First-principles data

| Crystal | Space group | Method | Mean electron mass [m_e] |
|---|---|---|---|
| Ba$_4$SbBiO | I4mm, No. 107 | MS1 | 0.22 |
| SbNO | Cc | mBJ | 0.73 |
| Zn$_2$SrSb$_2$O$_8$ | P$\bar{3}$, No. 147 | hybrid DFT (HSE06) | 0.41 |
| AuKBr$_3$ | C2/m, No. 12 | r2SCAN+SOC | 0.33 |